crystal	system	functional	remark	¹¹⁵In NMR quadrupolar coupling parameter C_Q [MHz]	ηQ
amorphous indium gallium zinc oxide with an atomic ratio of In:Ga:Zn = 3:2:1	In atom (bonded to 6 O; 3.99 Å from the defect) at an O vacancy holding one H (charge -1; as H on metal; the missing O was bonded to 2 In, 1 Ga and 1 Zn; nearest metals Zn at 1.8 Å, Ga at 2.0 Å, In at 2.2 Å, In at 2.6 Å and In at 3.3 Å)	r2SCAN meta-GGA	such values missed their lab check, which had only other elements; a learned potential made the glass; it may ionize in a larger cell; metals trap two of the electrons, and in HSE06 such forms are almost never as stable as charge +1; includes a lasting rearrangement of the glass	127	0.31